Computed values

- W (tungsten) (Im-3m, cubic), random substitution of tungsten by phosphorus, 12.0 defects per 100 lattice sites: PBEsol typical nearest-neighbour P–P separation 3.11 Å, typical distance d(P–W) to the closest W atom 2.52 Å, typical nearest-neighbour W–W separation 2.68 Å
- NiSi (nickel monosilicide) (Pnma, orthorhombic), random substitution of silicon by phosphorus, Si-site fraction 12%, overall site fraction 6.2/100: PBEsol typical nearest-neighbour P–P separation 3.19 Å, typical distance d(P–Si) to the closest Si atom 2.65 Å, typical distance d(P–Ni) to the closest Ni atom 2.21 Å, typical nearest-neighbour Si–Si separation 2.64 Å, typical distance d(Si–Ni) to the closest Ni atom 2.27 Å, typical nearest-neighbour Ni–Ni separation 2.63 Å
- Ru80P20 in amorphous form, generated by melt quenching: PBEsol (remark: a learned potential made the glass) typical nearest P–P distance 3.24 Å, characteristic distance from P to its nearest Ru neighbour 2.28 Å, typical nearest Ru–Ru distance 2.55 Å
- Rh (Fm-3m), randomly placed P atoms on Rh sites, 12.0 per 100 lattice sites: PBEsol (remark: many defects may have changed form on relaxing) typical nearest-neighbour P–P separation 3.29 Å, typical distance d(P–Rh) to the closest Rh atom 2.33 Å, typical nearest-neighbour Rh–Rh separation 2.60 Å